Computed values

| formula | space group | system | method | remark | result |
|---|---|---|---|---|---|
| MgIn2S4 | Fd-3m | Li on Mg's site, in the growth that favours it most | r2SCAN with HSE06 band edges | further charges may be stable | defect formation enthalpy with the Fermi energy at midgap 0.26 eV |
| hexagonal SnRhTh | P-62m | (10-10) surface plane, a half layer of SnRhTh termination above Sn | DFT-r2SCAN | - | outward shift δz of outer Sn atoms with respect to mid-slab 0.19 Å; outward shift δz of outer Rh atoms with respect to mid-slab -0.42 Å; outward shift δz of outer Th atoms with respect to mid-slab -0.25 Å |
| tetragonal AuCuHf2 | P4mm | (1 0 0) surface plane, a half layer of HfCu termination above HfAu | DFT-r2SCAN | - | isotropic surface stress f (tensile positive) 2.3 N/m |
| FeNi7 | Fm-3m | (111) surface, ending in FeNi3 over 4 Ni | DFT-r2SCAN | - | WF 5.1 eV |
| Al2O3 | R-3c | Ga migration by the interstitial mechanism, corundum, charge +1 | DFT-HSE06 | - | migration barrier in all three dimensions 1.83 eV |
| monoclinic ReNb3Se8 | Cm | - | r2SCAN+rVV10 | - | atomic volume 22 Å³ per atom |
| triclinic Hf3Lu4O12 | P-1 | self-trapped electron polaron | DFT-r2SCAN | - | stabilisation energy of the self-trapped state 0.60 eV; E_c − E_t 2.21 eV; distortion energy E_dist 1.61 eV |
| tetragonal rutile SnO2 | - | zinc incorporated on the tin sublattice | DFT-HSE06 | the host may rearrange around Zn_Sn(+2) | magnetic moment (q = +2) 4 μB |
| matlockite-type SrClF | - | terbium incorporated on the strontium sublattice | r2SCAN with HSE06 band edges | further charges may be stable | non-4f unpaired-electron count for net charge +1 0.00; non-4f unpaired-electron count for net charge 0 1 |
| tetragonal HfSiO4 | I41/amd | titanium incorporated on the hafnium sublattice paired with a vacancy on the hafnium sublattice | DFT-HSE06 | Ti_Hf–v_Hf(-5) may not be converged; v_Hf(-4) may not be converged | pair binding energy (isolated defects minus complex) for Fermi energy at the conduction band edge -2.06 eV |
| orthorhombic SnS | Cmcm | (0 2 1) surface plane, S termination above Sn | r2SCAN+rVV10 | - | outward shift δz of outer S atoms with respect to mid-slab 0.06 Å |
| monoclinic ICl3 | P21/c | sulfur incorporated on the chlorine sublattice, defect on 4e at 0.29, 0.08, 0.32, at the chemical potentials of the phases the host would decompose to | r2SCAN+rVV10 with HSE06 band edges | - | E_form at the VBM (q = +1) 1.89 eV; E_form at the VBM (q = 0) 2.78 eV; E_form at the VBM (q = -1) 4.43 eV |